Formula & Space group & Method & Screening wavenumber [Å⁻¹] \\
\hline
hexagonal GaSe & P-6m2 & a fit to the RPA's screening (on r²SCAN's bands) & 1.20 \\
diopside (CaMgSi2O6) & - & a fit to the RPA's screening (on r²SCAN's bands) & 1.45 \\
orthorhombic Ba2SiO4 & Pnma & a fit to the RPA's screening (on r²SCAN's bands) & 1.39 \\
cubic TiV2O7 & Pa-3 & a fit to the RPA's screening (on r²SCAN's bands) & 1.18 \\
MgCd3Ge2Te3Se3 & R3m & a fit to the RPA's screening (on r²SCAN's bands) & 1.14 \\
MgAl2SiN4 & Pmn21 & a fit to the RPA's screening (on r²SCAN's bands) & 1.39 \\
rhombohedral Be10O7N2 & R3m & a fit to the RPA's screening (on r²SCAN's bands) & 1.52 \\
rhombohedral TlBO2 & R-3 & a fit to the RPA's screening (on r²SCAN's bands) & 1.26 \\
α-AlF3 & R-3c & a fit to the RPA's screening (on r²SCAN's bands) & 1.52 \\
orthorhombic ordered ScTa0.25Nb0.75O4 & Pmm2 & a fit to the RPA's screening (on r²SCAN's bands) & 1.41 \\
tetragonal MgCN2 & I-42d & a fit to the RPA's screening (on r²SCAN's bands) & 1.53 \\
cubic MnNbTe & F-43m & a fit to the RPA's screening (on r²SCAN's bands) & 1.47 \\